DFT results

PBE0-D3(BJ) on r2SCAN+rVV10 geometries predicts that the reaction Zn-O + HBr → Zn-Br + H-O of one molecule with one Zn-O bond in amorphous-phase InGaZnO₄ (a single bond of length 1.92 Å selected for low TS energy, target Zn bound to 4 O, departing O bound to 2 Ga plus 1 Zn at 122° and 123° from the bond) (remark: the same calculation in r2SCAN+rVV10 missed its lab check on reaction energies; a learned potential made the glass; other bonds change too; the search is unsure in glasses with a metal; the molecule falls apart with no barrier; the attacked bond doesn't fully break; includes a lasting rearrangement of the glass) has a reaction energy (from the free gas and the empty glass, negative if favourable) of -0.51 eV.

RPBE//rev-vdW-DF2 predicts that the reaction Co(EtCp)2* → Co(cyclo[C(CHCH3)CHCHCHCH])(EtCp)* + H* on Co/Si-terminated CoSi2(110) (remark: this method puts whole depositions too far uphill) has a reaction energy (each species adsorbed separately) of 1.45 eV.

rev-vdW-DF2 predicts that the surface reaction Si₂H₆(ads) → 2 SiH₃(ads) on Rh(111) with 1.9 preadsorbed acetylacetonate ligands per nm² (1.57 nm² cell, acac: acetylacetonate) (remark: not checked against measurements; an adsorbed state may be short-lived; only a state on top of the layer, and a chemisorbed one may have been missed; it may split as it lands) has a reaction energy (each species adsorbed separately) of -3.76 eV.

ωB97M-V//r2SCAN+rVV10 predicts that the ligand transfer F* + In(CH3)3 → CH3* + InF(CH3)2, which hands CH3 to a top Mg atom (originally bonded to 5 F) on (110) MgF₂ (1.58 nm² surface cell) (remark: not checked against measurements; the ligand ends on another atom) has a reaction energy (from the separated reactants to the separated products) of 1.72 eV.

RPBE//rev-vdW-DF2 predicts that the reaction Ru(acac)2(CO)2* → Ru(CH3C(O)CHC(CH2)O)(acac)(CO)2* + H* on Ru(10-11) (acac: acetylacetonate) (remark: this method puts whole depositions too far uphill) has a reaction energy (each species adsorbed separately) of -1.42 eV.

RPBE//rev-vdW-DF2 predicts that the AlF₂* → AlF* + F* step on Al-terminated D0₂₃-ZrAl₃(110) (remark: this method puts whole depositions too far uphill) has a reaction energy (each species adsorbed separately) of 0.29 eV.

rev-vdW-DF2//r2SCAN+rVV10 gives the etch step (*Si)2(*SiCl)SiCl + Br(g) → Si-Br-Si, with the radical bridging the two atoms whose bond has parted (Br• breaking the Si-Si dimer bond) on (2×1) Si(100) with Cl on every dimer atom, one each (1.18 nm² surface cell) (remark: not checked against measurements; its electronic state is in doubt; other bonds change too; without the halogen atom's spin-orbit coupling) a reaction energy (from the separated reactants to the product) of -0.98 eV.

rev-vdW-DF2 on r2SCAN+rVV10 geometries gives the reaction Si-Si + H2 → Si-H + H-Si of one molecule with one Si-Si bond in amorphous SiOₓ with x = 1.5 (modelled as Si44O66) (at one 2.36 Å bond picked for a low transition state, with the attacked Si bonded to 2 O and 2 Si, and the leaving Si to 2 O and 2 Si at angles of 97°, 115° and 117° to the bond) (remark: the same calculation in r2SCAN+rVV10 missed its lab check on reaction energies; the glass is a bond-switching model) a reaction energy (from the free gas and the empty glass, negative if favourable) of 0.61 eV.

rev-vdW-DF2//r2SCAN+rVV10 gives the reaction O-H* + AlMe2Cl → O-AlMeCl* + CH4 (first ligand exchange) on a-HfO₂ (6.7 OH/nm²) (1.19 nm² supercell) (remark: not checked against measurements; one patch of a glass that a learned potential made; other bonds change too) a reaction energy (from the separated reactants to the separated products) of -3.05 eV, a reaction energy (from the separated reactants to the adsorbed products, before desorption) of -3.25 eV and a desorption energy of the gaseous product of 0.20 eV.

r2SCAN+rVV10//rev-vdW-DF2 gives the reaction Cu(hfac)2* + H* → Cu(hfac)* + Hhfac* on Al/Cu-terminated θ-CuAl2(101) (Hhfac: hexafluoroacetylacetone (enol), hfac: hexafluoroacetylacetonate) (remark: this method puts whole depositions too far uphill; a bond is so stretched that an adsorbate may be little more than its pieces) a reaction energy (each species adsorbed separately) of -1.08 eV.

rev-vdW-DF2 gives the reaction Ti(CH3)2Cp2* → Ti(CH2)(CH3)Cp2* + H* on Si/Ti-terminated C54-TiSi2(131) (axes a < b < c) (remark: this method puts whole depositions too far uphill; an adsorbate's ring lies on the surface, and has nearly left its metal) a reaction energy (each species adsorbed separately) of -0.13 eV.

r2SCAN+rVV10//rev-vdW-DF2 predicts that the reaction cyclo[CH(SiH2)CHCHCHCH]* → cyclo[CH(SiH)CHCHCHCH]* + H* on Mo/Si-terminated tetragonal MoSi2(110) (remark: not checked against measurements) has a reaction energy (each species adsorbed separately) of 0.21 eV.

RPBE//r2SCAN+rVV10 predicts that the etch step *OH + *OH → *O + H2O(g) (H2O forming from OH and a neighbouring OH; once the site has reacted with 2 HCl) on bare m-ZrO₂(1̄11) surface (1.33 nm² surface cell) (remark: not checked against measurements; the initial surface may have a lower form) has a reaction energy (to the separated products) of 1.89 eV and a reaction energy (to the adsorbed products, before desorption) of 0.74 eV.

RPBE//r2SCAN+rVV10 predicts that the reaction O-SiH(NMe2)(OH)* + H2O → O-SiH(OH)2* + HNMe2 (co-reactant's ligand exchange; following O-H* + SiH(NMe2)3 → O-SiH(NMe2)2* + HNMe2 and then O-SiH(NMe2)2* + H2O → O-SiH(NMe2)(OH)* + HNMe2; the grafted Si is bonded to one O of the surface) on α-cristobalite SiO2(101) with 4.9 single silanols per nm² (1.63 nm² cell) (remark: not checked against measurements; the by-product is still bonded) has a reaction energy (from the separated reactants to the adsorbed products, before desorption) of 0.10 eV and a desorption energy of the gaseous product of -0.40 eV.

rev-vdW-DF2 predicts that the reaction Rh(PF₃)₂* → Rh(PF₃)* + PF₃* on Si-terminated MnP-type RhSi(011) (b < a < c) with 12.6 Si per nm² preadsorbed (surface cell area 1.58 nm²) (remark: this method puts whole depositions too far uphill; the search may have missed a lower arrangement of the layer) has a reaction energy (each species adsorbed separately) of -0.09 eV.

HSE06-D3(BJ)//r2SCAN+rVV10 gives the etch step (*Ge)Ge(OH)3 + H(g) → *Ge• + GeH(OH)3(g) (H• breaking the last Ge-Ge back bond) on Ge(111) with every top Ge atom bearing a single H (1.25 nm² surface cell) (remark: not checked against measurements) a reaction energy (from the separated reactants to the separated products) of -0.67 eV, a reaction energy (from the separated reactants to the adsorbed products, before desorption) of -1.08 eV and a desorption energy of the gaseous product of 0.41 eV.